Calculated properties

aqueous [PtCl(OH)3]²⁻, square planar, singlet
functional: ωB97M-V/SMD//B3LYP-D4 with no outer waters
WBI(Pt–Cl): 0.42
smallest WBI between Pt and coordinated OH⁻: 0.42
max Wiberg BO for Pt–hydroxo bonds: 0.44